Relaxed structures from a DFT study of interstitial O near the interface of HfO2/SiO2 on Si0.75Ge0.25(001) strained to Si

They can include metastable forms and reference structures, such as a clean host or a free molecule. Learned potentials proposed many of the starting structures, and made any amorphous part.

A periodic cell (Ge22H4Hf33O131Si100, charge -2), relaxed in r2SCAN:
290
Lattice="10.8885 0 0 0 10.8885 0 1.0626 -0.3853 38.1647" pbc="T T T"
O 2.854 2.773 0.066
O 8.327 8.133 0.117
Si 4.057 3.873 0.236
Si 9.485 9.277 0.217
Si 1.609 1.754 0.342
Si 2.015 7.069 0.31
Si 4.091 9.392 0.291
Si 7.217 6.986 0.421
Si 7.514 1.806 0.507
Si 9.154 3.566 0.504
Ge 2.844 0.06 1.544
Si 0.261 8.146 1.502
Si 8.529 0.058 1.644
Si 5.688 2.784 1.61
Si 3.085 5.517 1.647
Ge 5.605 8.188 1.645
Ge 8.317 5.392 1.74
Ge 0.083 2.757 1.777
Si 4.314 1.378 2.937
Ge 1.576 4.217 3.007
Si 9.834 6.788 2.958
Si 1.539 9.523 2.973
Ge 7.041 9.621 2.986
Si 6.929 4.092 3.14
Si 4.355 6.808 3.121
Si 9.786 1.29 3.185
Ge 8.433 8.152 4.339
Si 5.626 0.052 4.37
Ge 2.954 2.731 4.352
Si 8.363 2.711 4.415
Si 0.216 5.513 4.432
Si 2.93 8.202 4.364
Si 5.669 5.479 4.508
Si 0.283 10.839 4.46
Si 1.582 6.857 5.75
Si 1.609 1.359 5.794
Si 6.99 1.375 5.75
Si 4.282 4.106 5.775
Si 9.751 4.096 5.771
Si 7.072 6.824 5.811
Si 9.767 9.518 5.766
Si 4.301 9.556 5.761
Ge 8.374 0.003 7.112
Si 0.227 2.723 7.126
Ge 5.625 2.721 7.136
Ge 2.929 5.482 7.136
Si 5.692 8.194 7.12
Si 2.984 0.048 7.151
Si 8.432 5.474 7.154
Ge 11.086 8.148 7.158
Si 9.76 1.362 8.496
Si 1.563 4.092 8.511
Ge 7.021 4.123 8.531
Si 4.377 6.808 8.489
Si 7.023 9.536 8.536
Ge 1.589 9.569 8.528
Si 4.314 1.365 8.577
Si 9.746 6.793 8.583
Si 5.712 0.024 9.909
Si 11.04 0 9.878
Ge 8.382 2.68 9.921
Si 2.968 2.791 9.875
Si 11.123 5.432 9.898
Si 5.657 5.48 9.92
Ge 3.039 8.169 9.877
Si 8.373 8.182 9.911
Si 1.56 1.387 11.095
Si 9.719 4.116 11.245
Si 1.663 6.773 11.212
Si 4.345 4.111 11.329
Si 6.993 6.845 11.277
Si 9.705 9.536 11.323
Si 4.393 9.56 11.266
Si 7.03 1.317 11.383
Ge 2.96 0.101 12.476
Ge 11.053 2.643 12.499
Si 11.212 8.155 12.502
Si 5.689 2.724 12.729
Si 3.013 5.524 12.671
Ge 8.362 5.487 12.655
Si 8.338 -0.053 12.807
Ge 5.674 8.192 12.752
Ge 1.609 4.021 13.822
Si 1.633 9.578 13.828
Si 9.978 6.759 13.883
Si 4.284 1.345 14.037
Si 9.764 1.321 14.037
Si 7.006 4.111 14.121
Si 4.233 6.909 14.192
Ge 6.934 9.58 14.387
O 9.41 7.83 15.005
Si 0.528 0.167 15.25
Si 2.643 2.481 15.205
Si 10.988 5.139 15.177
Si 8.716 2.974 15.297
Si 5.864 5.755 15.426
Si 3.204 8.765 15.351
Si 4.964 10.454 15.399
O 1.579 1.342 15.709
O 9.84 4.091 15.779
O 7.122 6.719 15.845
Si 8.062 8.04 15.864
H 0.805 5.797 16.299
O 8.159 2.22 16.645
O 3.02 3.303 16.562
O 11.132 10.273 16.675
H 5.217 -0.001 16.805
O 2.388 8.645 16.816
O 5.163 5.398 16.864
O 8.589 8.171 17.412
Si 1.195 9.387 17.66
Si 2.557 3.401 18.105
O 6.437 3.504 18.097
Si 7.85 2.709 18.154
O 1.038 4.019 18.238
O 9.976 5.962 18.16
Si 5.306 4.645 18.275
Si 9.678 7.537 18.442
O 11.096 8.314 18.373
O 9.198 3.5 18.64
O 2.642 1.928 18.744
O 3.8 4.242 18.765
Si 10.463 4.536 18.798
O 1.901 10.286 18.816
O 7.499 1.466 19.106
O 5.937 5.566 19.457
Si 2.036 0.769 19.677
O 8.987 7.69 19.92
O 11.427 1.294 20.057
O 6.679 10.049 20.151
Si 7.538 0.53 20.413
O 10.677 4.767 20.377
O 9.129 0.233 20.634
O 2.904 0.577 21.023
Si 6.375 5.18 20.973
Si 10.383 1.032 21.235
O 7.819 4.525 21.251
Si 9.179 7.979 21.492
Hf 5.991 8.782 21.483
O 5.263 4.154 21.599
O 6.381 6.645 21.689
O 7.063 1.211 21.791
O 3.224 5.744 21.846
O 10.332 8.965 21.829
Hf 9.704 4.459 22.003
O 4.134 8.207 22.015
O 10.016 2.417 22.072
O 2.833 3.133 22.323
O 9.326 6.57 22.338
O 1.534 7.701 22.321
O 7.828 8.554 22.291
Si 3.87 4.353 22.364
O 11.057 0.288 22.51
Si 2.998 7.183 22.538
O 5.402 10.247 22.733
Hf 3.141 1.034 22.949
O 11.272 4.795 23.318
Hf 0.697 9.241 23.321
O 2.591 9.951 23.441
Hf 7.547 6.619 23.54
Hf 6.586 0.832 23.69
O 4.914 1.942 23.716
O 1.579 1.806 23.913
O 3.827 4.574 24.026
O 6.435 4.985 23.998
Hf 10.424 1.535 24.136
O 8.832 4.843 24.143
O 8.398 1.967 24.17
O 3.327 7.203 24.211
O 5.851 7.599 24.222
Hf 4.423 9.203 24.312
Hf 1.831 3.813 24.354
O 11.444 7.827 24.837
Hf 10.405 6.028 24.897
O 10.635 10.597 24.911
O 8.707 7.449 24.972
O 6.203 10.134 25.061
O 3.705 0.322 25.216
Hf 7.468 3.584 25.185
Hf 5.009 5.912 25.166
O 10.979 3.063 25.434
O 1.357 5.478 25.629
O 6.556 1.665 25.701
Hf 4.497 2.19 25.844
O 2.679 3.021 26.098
O 5.56 4.01 26.127
Hf 2.128 7.311 26.192
O 3.693 8.753 26.207
O 6.678 6.271 26.489
O 3.729 6.015 26.686
O 8.576 9.777 26.697
O 9.786 5.998 26.78
Hf 6.757 -0.246 26.93
O 1.44 0.771 27.036
Hf 8.276 7.599 26.961
O 1.258 9.115 27.045
Hf 10.493 10.412 26.967
O 7.977 3.753 27.072
Hf 3.016 10.472 27.072
O 9.91 1.449 27.205
Hf 0.923 2.708 27.334
O 4.704 0.9 27.516
O 6.501 8.79 27.732
Hf 6.489 4.915 28.057
O 1.916 6.896 28.248
O 9.954 7.953 28.192
O 7.259 1.131 28.358
O 10.369 3.911 28.373
Hf 8.855 2.491 28.54
O 2.211 3.797 28.505
O 4.867 3.721 28.676
Hf 3.371 5.466 28.676
O 8.008 6.168 28.715
Hf 9.941 5.853 28.91
O 5.208 6.402 29.015
O 2.745 9.715 29.044
Hf 0.815 8.51 29.15
O 10.599 10.334 29.052
Hf 5.573 1.887 29.334
O 0.906 1.866 29.527
O 7.278 3.468 29.562
Hf 5.757 8.328 29.555
O 5.397 10.477 29.813
O 3.711 1.502 30.049
O 11.043 6.935 30.286
O 9.257 1.877 30.44
Hf 2.344 2.966 30.37
O 7.371 8.198 30.542
O 2.88 5.119 30.561
Hf 3.598 10.36 30.682
Hf 10.882 0.489 30.756
O 9.519 4.656 30.907
O 4.392 8.469 31.06
O 0.893 9.357 31.063
O 5.833 2.504 31.393
Hf 7.904 3.236 31.552
O 1.936 0.849 31.766
O 1.037 3.676 31.825
Si 10.556 4.491 32.125
Si 7.695 8.401 32.109
O 3.487 3.374 32.239
O 7.059 4.928 32.233
Hf 11.147 7.86 32.312
O 9.863 0.098 32.449
O 2.374 7.205 32.429
O 9.154 7.839 32.38
O 7.446 9.95 32.477
Hf 2.491 5.175 32.63
Si 4.822 2.596 32.673
O 7.782 1.703 32.792
O 11.216 5.802 32.79
O 6.484 7.588 32.927
O 3.199 9.831 32.867
O 4.253 1.109 33.038
Si 8.388 0.246 33.09
O 4.711 5.937 33.106
Hf 4.037 7.943 33.125
Si 2.738 0.47 33.153
O 9.739 3.575 33.226
Si 6.361 5.932 33.255
O 5.433 3.312 34.006
O 11.183 8.718 34.099
O 1.916 0.776 34.47
O 2.43 5.185 34.59
O 8.243 0.058 34.711
O 7.176 5.83 34.664
Si 9.965 3.425 34.889
O 3.401 7.6 34.98
O 11.496 2.877 35.212
O 8.773 2.495 35.421
O 9.625 4.906 35.424
O 9.248 7.461 35.397
O 3.477 2.542 35.474
Si 5.104 2.796 35.539
Si 10.746 8.132 35.533
Si 1.947 1.957 35.596
Si 8.477 6.054 35.628
Si 2.428 6.436 35.614
Si 7.791 1.229 35.731
O 6.179 1.557 35.669
O 11.806 6.962 35.878
O 5.443 3.794 36.782
O 10.814 9.207 36.775
O 1.862 1.265 37.052
O 2.84 5.865 37.077
O 7.864 5.98 37.126
O 8.117 0.76 37.227
H 5.807 9.573 37.245
H 10.711 3.612 37.346
O 4.042 7.907 37.966

A periodic cell (Ge22H4Hf33O131Si100), relaxed in r2SCAN:
290
Lattice="10.8885 0 0 0 10.8885 0 1.0626 -0.3853 38.1647" pbc="T T T"
O 2.81 2.795 0.078
O 8.275 8.166 0.117
Si 4.023 3.885 0.216
Si 9.45 9.292 0.189
Si 1.568 1.771 0.326
Si 1.969 7.078 0.29
Si 4.03 9.415 0.259
Si 7.177 7.003 0.39
Si 7.478 1.827 0.481
Si 9.114 3.599 0.472
Ge 2.796 0.081 1.531
Si 0.211 8.16 1.488
Si 8.49 0.078 1.623
Si 5.649 2.798 1.596
Si 3.045 5.532 1.631
Ge 5.551 8.206 1.604
Ge 8.274 5.415 1.722
Ge 10.923 2.781 1.752
Si 4.258 1.405 2.922
Si 9.771 6.82 2.948
Ge 6.979 9.647 2.94
Ge 1.52 4.244 2.978
Si 1.482 9.55 2.955
Si 6.88 4.122 3.119
Si 4.302 6.84 3.096
Si 9.731 1.324 3.163
Ge 2.892 2.768 4.334
Ge 8.358 8.197 4.318
Si 5.574 0.071 4.35
Si 8.306 2.744 4.411
Si 0.164 5.538 4.416
Si 2.872 8.23 4.352
Si 0.22 -0.015 4.453
Si 5.614 5.505 4.497
Si 6.93 1.399 5.73
Si 1.525 6.885 5.736
Si 4.242 9.585 5.745
Si 9.693 9.551 5.75
Si 1.545 1.405 5.779
Si 4.214 4.138 5.76
Si 9.692 4.133 5.757
Si 6.998 6.878 5.795
Ge 8.306 0.034 7.11
Si 2.919 0.08 7.138
Ge 5.564 2.75 7.118
Si 11.054 2.769 7.135
Ge 2.861 5.511 7.14
Si 8.367 5.524 7.134
Si 5.607 8.232 7.142
Ge 11.019 8.179 7.144
Si 9.681 1.41 8.49
Si 1.494 4.141 8.53
Ge 6.943 4.183 8.486
Si 4.262 6.859 8.519
Ge 1.513 9.608 8.505
Si 6.956 9.573 8.539
Si 4.238 1.409 8.561
Si 9.677 6.834 8.579
Si 10.978 0.039 9.872
Si 5.631 0.068 9.906
Si 2.895 2.829 9.884
Ge 8.312 2.782 9.879
Si 5.578 5.507 9.913
Si 11.047 5.483 9.935
Ge 2.892 8.209 9.919
Si 8.306 8.217 9.917
Si 1.487 1.428 11.102
Si 4.304 9.586 11.247
Si 6.934 1.459 11.303
Si 9.655 4.143 11.267
Si 4.246 4.169 11.335
Si 6.945 6.843 11.261
Si 1.495 6.854 11.317
Si 9.638 9.585 11.316
Ge 2.874 0.115 12.466
Ge 11.004 2.682 12.537
Si 8.293 0.126 12.659
Si 5.598 2.794 12.737
Ge 8.288 5.492 12.684
Si 2.91 5.577 12.696
Ge 5.603 8.183 12.692
Si 11.016 8.216 12.679
Ge 1.503 4.105 13.882
Si 1.576 9.618 13.869
Si 4.168 1.4 13.998
Si 9.717 1.338 14.061
Si 9.692 6.854 14.08
Ge 6.8 9.81 14.081
Si 6.942 4.129 14.163
Si 4.19 6.929 14.185
Si 2.56 2.524 15.219
Si 10.865 5.228 15.228
Si 0.481 0.176 15.322
Si 8.668 2.981 15.325
Si 3.202 8.794 15.331
Si 4.91 10.525 15.343
Si 5.825 5.805 15.446
O 7.98 9.304 15.358
O 1.488 1.401 15.748
O 9.758 4.128 15.805
O 6.98 6.897 15.804
Si 8.337 7.79 15.757
H 0.741 5.837 16.338
O 3.099 3.257 16.564
H 5.3 0.048 16.72
O 8.181 2.18 16.665
O 11.166 10.23 16.732
O 2.449 8.647 16.811
O 5.181 5.408 16.892
O 8.934 7.821 17.262
Si 1.263 9.345 17.697
Si 2.677 3.305 18.125
O 6.563 3.557 18.095
Si 7.914 2.668 18.185
O 1.149 3.868 18.269
Si 5.38 4.639 18.291
O 10.186 5.8 18.289
O 11.259 8.212 18.428
Si 9.88 7.37 18.476
O 2.786 1.827 18.745
O 9.311 3.36 18.683
O 3.902 4.159 18.784
Si 10.601 4.356 18.884
O 1.964 10.236 18.851
O 7.481 1.448 19.132
O 5.973 5.569 19.48
Si 2.122 0.719 19.699
O 9.082 7.622 19.888
O 0.637 1.286 20.079
O 6.744 10.007 20.163
Si 7.596 0.494 20.421
O 10.817 4.568 20.461
O 9.2 0.228 20.593
O 2.983 0.513 21.046
Si 6.422 5.149 20.984
Si 10.454 0.998 21.232
O 7.872 4.494 21.241
Si 9.24 7.925 21.468
Hf 6.045 8.745 21.488
O 5.319 4.112 21.608
O 6.423 6.609 21.709
O 7.138 1.151 21.819
O 3.28 5.706 21.839
O 10.381 8.924 21.814
Hf 9.741 4.398 22.035
O 10.054 2.354 22.106
O 4.191 8.175 22.058
O 2.883 3.088 22.33
O 9.379 6.521 22.325
O 1.585 7.658 22.318
O 7.888 8.505 22.267
Si 3.919 4.312 22.362
O 11.125 0.243 22.503
Si 3.047 7.137 22.542
O 5.443 10.218 22.747
Hf 3.175 0.989 22.957
O 11.317 4.763 23.337
Hf 0.74 9.193 23.314
Hf 7.602 6.581 23.537
O 2.635 9.906 23.462
Hf 6.615 0.798 23.703
O 4.934 1.901 23.745
O 1.628 1.772 23.921
O 3.867 4.541 24.022
O 6.491 4.947 24
Hf 10.469 1.491 24.135
O 8.439 1.927 24.193
O 8.882 4.804 24.152
O 3.373 7.154 24.219
O 5.904 7.56 24.234
Hf 4.474 9.143 24.3
Hf 1.874 3.784 24.357
O 11.494 7.781 24.836
Hf 10.453 5.99 24.91
O 10.664 10.549 24.903
O 8.755 7.409 24.977
O 6.245 10.101 25.065
O 3.74 0.294 25.232
Hf 7.524 3.55 25.197
Hf 5.057 5.867 25.163
O 11.024 3.021 25.436
O 1.401 5.433 25.649
O 6.6 1.621 25.719
Hf 4.561 2.15 25.886
O 2.741 2.968 26.083
O 5.607 3.96 26.114
Hf 2.18 7.271 26.187
O 3.736 8.729 26.2
O 6.72 6.223 26.497
O 3.781 5.976 26.685
O 8.62 9.726 26.697
O 9.814 5.951 26.787
Hf 6.84 10.602 26.93
O 1.471 0.73 27.018
Hf 8.315 7.543 26.964
O 1.3 9.076 27.04
Hf 10.539 10.374 26.962
O 8.014 3.713 27.087
Hf 3.037 10.431 27.072
O 9.937 1.405 27.204
Hf 0.956 2.669 27.333
O 4.705 0.854 27.526
O 6.505 8.776 27.727
Hf 6.526 4.874 28.069
O 1.966 6.863 28.245
O 9.992 7.906 28.191
O 7.279 1.089 28.367
O 10.406 3.867 28.375
O 2.252 3.75 28.494
Hf 8.893 2.449 28.55
O 4.915 3.638 28.637
Hf 3.399 5.426 28.669
O 8.041 6.131 28.722
Hf 9.973 5.809 28.921
O 5.24 6.35 29.022
O 2.785 9.681 29.035
O 10.633 10.292 29.044
Hf 0.852 8.47 29.147
Hf 5.606 1.84 29.372
O 0.932 1.823 29.514
O 7.31 3.424 29.572
Hf 5.769 8.293 29.555
O 5.418 10.45 29.832
O 3.735 1.471 30.064
O 11.083 6.896 30.283
O 9.289 1.842 30.448
Hf 2.36 2.929 30.371
O 7.389 8.174 30.526
O 2.908 5.075 30.553
Hf 3.613 10.328 30.688
Hf 10.905 0.449 30.754
O 9.54 4.633 30.893
O 4.404 8.434 31.055
O 0.929 9.324 31.055
O 5.852 2.47 31.404
Hf 7.932 3.207 31.561
O 1.951 0.823 31.766
O 1.051 3.65 31.818
Si 10.574 4.471 32.114
Si 7.711 8.367 32.097
O 3.496 3.341 32.239
O 7.067 4.895 32.222
Hf 11.163 7.832 32.303
O 9.881 0.054 32.445
O 2.389 7.177 32.424
O 9.17 7.8 32.363
O 7.462 9.912 32.477
Hf 2.51 5.149 32.624
Si 4.831 2.567 32.676
O 7.803 1.667 32.79
O 11.231 5.777 32.788
O 6.493 7.554 32.905
O 3.213 9.805 32.867
Si 8.406 0.208 33.085
O 4.264 1.083 33.053
O 4.715 5.907 33.097
Hf 4.051 7.917 33.12
Si 2.75 0.443 33.155
O 9.738 3.558 33.207
Si 6.365 5.901 33.237
O 5.436 3.299 34.003
O 11.191 8.702 34.085
O 1.916 0.754 34.466
O 2.426 5.162 34.587
O 8.249 0.035 34.71
O 7.175 5.806 34.65
Si 9.959 3.411 34.87
O 3.407 7.575 34.977
O 11.488 2.863 35.199
O 8.765 2.486 35.408
O 9.624 4.893 35.409
O 9.246 7.449 35.385
O 3.47 2.525 35.474
Si 5.097 2.781 35.528
Si 10.743 8.121 35.513
Si 1.938 1.945 35.577
Si 8.476 6.04 35.605
Si 2.422 6.42 35.6
Si 7.784 1.217 35.707
O 6.171 1.544 35.665
O 11.804 6.957 35.879
O 5.426 3.784 36.773
O 10.795 9.204 36.755
O 1.832 1.266 37.043
O 2.823 5.852 37.074
O 7.856 5.975 37.104
O 8.101 0.762 37.215
H 5.738 9.605 37.215
H 10.681 3.648 37.321
O 3.972 7.935 37.955

A periodic cell (Ge22H4Hf33O131Si100), relaxed in r2SCAN:
290
Lattice="10.8885 0 0 0 10.8885 0 1.0626 -0.3853 38.1647" pbc="T T T"
O 2.856 2.768 0.077
O 8.326 8.137 0.127
Si 4.061 3.867 0.22
Si 9.488 9.275 0.199
Si 1.607 1.752 0.327
Si 2.015 7.061 0.291
Si 4.087 9.39 0.269
Si 7.218 6.983 0.401
Si 7.516 1.804 0.483
Si 9.158 3.572 0.478
Ge 2.844 0.057 1.53
Si 0.262 8.143 1.489
Si 8.53 0.055 1.631
Si 5.692 2.779 1.6
Si 3.086 5.51 1.635
Ge 5.603 8.186 1.625
Ge 8.321 5.391 1.725
Ge 0.081 2.758 1.761
Si 4.311 1.376 2.924
Si 9.831 6.791 2.946
Ge 1.574 4.213 2.989
Si 1.538 9.523 2.959
Ge 7.036 9.617 2.963
Si 6.934 4.093 3.125
Si 4.353 6.809 3.104
Si 9.782 1.295 3.169
Ge 2.951 2.737 4.342
Ge 8.428 8.161 4.328
Si 5.629 0.046 4.363
Si 8.361 2.715 4.419
Si 0.219 5.51 4.423
Si 2.928 8.202 4.359
Si 0.277 -0.045 4.457
Si 5.671 5.475 4.503
Si 6.99 1.372 5.745
Si 1.583 6.855 5.744
Si 1.61 1.366 5.785
Si 4.277 4.105 5.769
Si 9.754 4.097 5.766
Si 7.074 6.83 5.801
Si 9.758 9.521 5.76
Si 4.303 9.551 5.755
Ge 8.372 0.005 7.121
Si 0.23 2.728 7.136
Ge 5.626 2.722 7.137
Ge 2.928 5.483 7.144
Si 5.694 8.199 7.131
Si 2.983 0.045 7.154
Si 8.43 5.47 7.159
Ge 11.083 8.148 7.156
Si 9.755 1.371 8.505
Si 1.565 4.096 8.521
Ge 7.019 4.12 8.533
Si 4.367 6.818 8.501
Si 7.025 9.538 8.547
Ge 1.584 9.567 8.525
Si 4.31 1.371 8.578
Si 9.74 6.8 8.586
Si 5.71 0.03 9.925
Si 11.042 -0.001 9.894
Ge 8.378 2.693 9.937
Si 2.963 2.793 9.891
Si 11.121 5.438 9.915
Si 5.657 5.477 9.934
Ge 3.029 8.184 9.891
Si 8.369 8.183 9.93
Si 1.557 1.392 11.111
Si 1.661 6.783 11.224
Si 4.34 4.11 11.343
Si 9.716 4.122 11.261
Si 6.991 6.846 11.294
Si 9.703 9.534 11.34
Si 4.385 9.57 11.28
Si 7.026 1.33 11.396
Ge 2.958 0.11 12.499
Ge 11.05 2.65 12.517
Si 11.214 8.161 12.527
Si 3.009 5.529 12.686
Ge 8.359 5.493 12.68
Si 8.333 -0.049 12.825
Si 5.687 2.732 12.754
Ge 5.67 8.2 12.765
Ge 1.6 4.033 13.836
Si 1.635 9.586 13.844
Si 9.974 6.769 13.905
Si 9.758 1.329 14.052
Si 4.277 1.356 14.06
Si 7.003 4.117 14.146
Si 4.228 6.917 14.204
Ge 6.925 9.587 14.398
O 9.403 7.853 15.009
Si 2.635 2.494 15.222
Si 10.984 5.15 15.199
Si 0.522 0.174 15.265
Si 8.713 2.978 15.319
Si 5.857 5.766 15.444
Si 3.201 8.769 15.37
Si 4.958 10.464 15.418
O 1.571 1.353 15.716
O 9.837 4.097 15.787
O 7.119 6.732 15.841
Si 8.059 8.051 15.878
H 0.808 5.807 16.315
O 3.014 3.326 16.566
O 8.161 2.216 16.659
O 11.124 10.272 16.677
H 5.222 0.007 16.821
O 2.376 8.639 16.82
O 5.15 5.42 16.874
O 8.58 8.184 17.421
Si 1.186 9.386 17.667
Si 2.55 3.419 18.113
O 6.432 3.518 18.076
Si 7.843 2.723 18.164
O 1.031 4.034 18.236
O 9.964 5.972 18.158
Si 5.301 4.655 18.283
O 11.087 8.32 18.382
Si 9.667 7.545 18.453
O 9.191 3.514 18.644
O 2.633 1.939 18.735
O 3.796 4.252 18.773
Si 10.456 4.55 18.801
O 1.899 10.293 18.807
O 7.484 1.488 19.122
O 5.943 5.573 19.458
Si 2.024 0.779 19.663
O 8.975 7.7 19.928
O 11.415 1.3 20.044
O 6.671 10.067 20.163
Si 7.526 0.55 20.426
O 10.678 4.784 20.378
O 9.115 0.252 20.653
O 2.897 0.58 21.006
Si 6.376 5.191 20.976
Si 10.383 1.043 21.234
O 7.821 4.539 21.257
Si 9.175 7.993 21.499
Hf 5.993 8.792 21.487
O 5.264 4.163 21.596
O 6.379 6.659 21.688
O 7.041 1.232 21.801
O 3.225 5.76 21.83
O 10.326 8.982 21.832
Hf 9.705 4.472 22.002
O 10.021 2.428 22.076
O 4.141 8.222 22.051
O 2.832 3.141 22.311
Si 3.865 4.366 22.349
O 9.327 6.584 22.344
O 1.535 7.715 22.316
O 7.824 8.567 22.3
O 11.076 0.304 22.502
Si 2.995 7.189 22.539
O 5.382 10.269 22.742
Hf 3.125 1.038 22.919
O 11.278 4.809 23.317
Hf 0.697 9.249 23.319
O 2.592 9.964 23.448
Hf 7.548 6.621 23.539
Hf 6.562 0.844 23.692
O 4.874 1.94 23.742
O 1.595 1.816 23.911
O 3.819 4.591 24.009
O 6.443 4.984 23.993
Hf 10.43 1.544 24.13
O 8.839 4.844 24.142
O 8.398 1.962 24.175
O 3.321 7.204 24.215
O 5.851 7.598 24.233
Hf 1.832 3.828 24.347
Hf 4.425 9.194 24.304
O 11.448 7.83 24.835
Hf 10.407 6.035 24.896
O 10.634 10.604 24.902
O 8.708 7.446 24.977
O 6.213 10.137 25.053
O 3.709 0.315 25.244
Hf 7.484 3.589 25.185
Hf 5.012 5.903 25.16
O 10.989 3.064 25.43
O 1.358 5.477 25.633
O 6.558 1.66 25.703
Hf 4.518 2.18 25.882
O 2.703 3.01 26.073
O 5.566 3.994 26.107
Hf 2.137 7.308 26.183
O 3.699 8.758 26.205
O 6.685 6.253 26.491
O 3.735 6.008 26.679
O 8.594 9.761 26.692
O 9.782 5.988 26.779
Hf 6.81 -0.256 26.918
O 1.448 0.766 27.022
Hf 8.282 7.575 26.964
O 1.266 9.11 27.043
Hf 10.511 10.413 26.96
O 7.98 3.741 27.076
Hf 3.01 10.461 27.083
O 9.914 1.444 27.199
Hf 0.929 2.705 27.328
O 4.678 0.887 27.526
O 6.482 8.806 27.721
Hf 6.495 4.901 28.062
O 1.928 6.892 28.243
O 9.956 7.934 28.198
O 7.255 1.122 28.351
O 10.377 3.901 28.368
Hf 8.865 2.482 28.545
O 2.227 3.781 28.49
O 4.889 3.664 28.636
Hf 3.366 5.461 28.666
O 8.01 6.156 28.717
Hf 9.944 5.84 28.918
O 5.21 6.38 29.012
O 2.757 9.705 29.043
O 10.607 10.324 29.041
Hf 0.818 8.499 29.148
Hf 5.585 1.869 29.366
O 0.912 1.855 29.515
O 7.287 3.454 29.569
Hf 5.755 8.317 29.554
O 5.401 10.47 29.824
O 3.718 1.492 30.063
O 11.057 6.92 30.283
O 9.264 1.866 30.44
Hf 2.347 2.954 30.366
O 7.373 8.189 30.529
O 2.892 5.099 30.551
Hf 3.601 10.35 30.689
Hf 10.888 0.477 30.752
O 9.525 4.651 30.898
O 4.394 8.455 31.055
O 0.898 9.347 31.055
O 5.84 2.488 31.4
Hf 7.916 3.227 31.559
O 1.935 0.84 31.766
O 1.042 3.671 31.817
Si 10.563 4.487 32.117
Si 7.698 8.389 32.099
O 3.489 3.363 32.237
O 7.06 4.916 32.228
Hf 11.15 7.85 32.305
O 9.868 0.081 32.442
O 2.379 7.195 32.423
O 9.157 7.827 32.37
O 7.448 9.937 32.469
Hf 2.498 5.167 32.623
Si 4.821 2.583 32.674
O 7.79 1.69 32.794
O 11.219 5.795 32.788
O 6.485 7.576 32.914
O 3.199 9.82 32.864
O 4.251 1.098 33.043
Si 8.393 0.23 33.082
O 4.711 5.926 33.102
Hf 4.041 7.933 33.122
Si 2.737 0.458 33.153
O 9.738 3.568 33.213
Si 6.361 5.923 33.246
O 5.435 3.303 34.004
O 11.192 8.708 34.093
O 1.915 0.765 34.471
O 2.425 5.171 34.585
O 8.247 0.043 34.705
O 7.176 5.824 34.657
Si 9.965 3.417 34.874
O 3.403 7.587 34.978
O 11.495 2.87 35.207
O 8.775 2.488 35.416
O 9.627 4.897 35.414
O 9.251 7.455 35.396
O 3.478 2.533 35.48
Si 5.105 2.785 35.531
Si 10.75 8.124 35.522
Si 1.946 1.952 35.585
Si 8.48 6.046 35.611
Si 2.427 6.425 35.603
Si 7.793 1.22 35.713
O 6.18 1.549 35.67
O 11.809 6.957 35.888
O 5.445 3.785 36.776
O 10.814 9.204 36.765
O 1.855 1.265 37.049
O 2.843 5.85 37.07
O 7.87 5.973 37.115
O 8.12 0.754 37.216
H 5.804 9.576 37.228
H 10.723 3.625 37.327
O 4.038 7.903 37.959
